Computed values

HISS+SOC predicts that Mg3ZnTe4 in R-3m has a calculated band gap of 0.3 eV.
WC predicts that Al2AsSb in P-4m2 (-1% uniaxial strain along [110]) has a calculated band gap of 0.6 eV.
PBEsol gives monoclinic Pd₆VTiSc₄ in C2/m a calculated band gap of 0.0 eV.
r2SCAN+SOC predicts that trigonal SnZrScC in P3̄m1 has a calculated band gap of 0.0 eV.
MGGAC predicts that monoclinic ordered HgS₀.₅Se₀.₂₅Te₀.₂₅ in Cm (with the lattice vectors of Cd₄S₂SeTe) has a calculated band gap of 0.2 eV.
HSE06 gives cubic AlAuTi in F4̄3m a calculated band gap of 1.1 eV.
PBEsol predicts that orthorhombic Al₂Co₃Ge in Cmmm has a calculated band gap of 0.0 eV.
WC gives PtAgCu2 in P4mm (on the lattice of NiAgCu2) a calculated band gap of 0.0 eV.
HSE06 gives Pd2CuAl4 in P4/mmm a calculated band gap of 0.0 eV.
PBEsol gives CsRb2At3 in P-3m1 (+1% biaxial strain in the (0001) plane, other dimensions held) a calculated band gap of 3.0 eV.
HSE06 gives monoclinic Sn₂ZrS₅Se in Cm a calculated band gap of 1.2 eV.
HSE06 predicts that tetragonal ordered BeS₀.₅Se₀.₅ in P4̄m2 (pressure: 8 GPa) has a calculated band gap of 3.2 eV.